Calculated properties

ionizing collision of an electron with a free PtBr<sub>2</sub>(CO)<sub>2</sub> molecule producing PtBr(CO)<sub>2</sub> + Br⁺ + 2e by B2GP-PLYP-D3(BJ)//ωB97X-D3(BJ) (remark: not checked against measurements) → thermochemical threshold energy at 0 K 14.59 eV
gas-phase dissociative electron attachment e⁻ + TeH(iPr) → Te(iPr)⁻ + H by PBE0-D3(BJ)//ωB97X-D3(BJ) (remark: not checked against measurements) → thermochemical threshold energy at 0 K 0.95 eV
electron-impact dissociative attachment of Si<sub>3</sub>Cl<sub>8</sub> gas forming SiCl<sub>3</sub>SiClSiCl<sub>3</sub> and Cl⁻, parent molecule: octachlorotrisilane by ωB97M-V//ωB97X-D3(BJ) (remark: not checked against measurements) → thermochemical threshold energy at 0 K 0.94 eV
gas-phase dissociative ionization e⁻ + V(NMe2)4 → V(NMe2)3 + NMe2⁺ + 2 e⁻ by r2SCAN-D4//ωB97X-D3(BJ) (remark: not checked against measurements; a ground state's spin is unsure; the ion is taken intact, though it has a lower isomer) → thermochemical threshold energy at 0 K 11.64 eV
the gas-phase dissociative electron attachment e⁻ + ZrFCl3 → ZrFCl2⁻ + Cl by PBE0-D3(BJ)//ωB97X-D3(BJ) (remark: not checked against measurements; a ground state's spin is unsure) → thermochemical threshold energy at 0 K 3.78 eV
dissociative electron ionisation of an isolated FeI(CO)<sub>3</sub> molecule into Fe(CO)<sub>3</sub>⁺, atomic iodine and 2 outgoing electrons by r2SCAN-D4//ωB97X-D3(BJ) (remark: not checked against measurements; a ground state's spin is unsure) → thermochemical threshold energy at 0 K 10.28 eV
electron-induced dipolar dissociation of gaseous ZrCl(NH<sub>2</sub>)<sub>3</sub> into Cl⁻ and Zr(NH<sub>2</sub>)<sub>3</sub>⁺ by PBE0-D3(BJ)//ωB97X-D3(BJ) (remark: not checked against measurements) → thermochemical threshold energy at 0 K 7.37 eV
ionizing collision of an electron with a free WFCl<sub>4</sub> molecule producing WFCl<sub>3</sub> + Cl⁺ + 2e by PBE0-D3(BJ)//ωB97X-D3(BJ) (remark: not checked against measurements) → thermochemical threshold energy at 0 K 16.06 eV